{"compound": "SiO2/Si(001)", "system": "Si dangling bond (backed by three Si, a model of the Pb1 centre) with B in place of the Si (charge 0; 1.1 Å into the Si from the interface; nearest its centre are B at 0.0 Å, Si at 2.0 Å and Si at 2.0 Å) in a stack", "method": "PBEsol on HSE06 geometries", "remark": "atoms' shifts narrowly missed their lab check; one small model of the interface", "change in Si 2p binding energy on introducing the defect (initial-state model, 2-atom average at 2.0 Å from the defect centre) [eV]": 0.06, "defect-induced initial-state Si 2p core-level shift for one atom 2.1 Å from the defect center [eV]": -0.18, "change in O 1s binding energy on introducing the defect (initial-state model, 2-atom average at 3.1 Å from the defect centre) [eV]": -0.16, "defect-induced ΔEB(Si 2p) (initial state, one atom 3.2 Å from the defect center, lower of 2 distinct values there) [eV]": 0.04, "defect-induced Si 2p XPS binding energy shift in the initial-state approximation for the one atom of the higher-valued of 2 types located 3.2 Å from the center of the defect [eV]": 0.10, "defect-induced initial-state O 1s core-level shift for one atom 3.3 Å from the defect center [eV]": -0.13}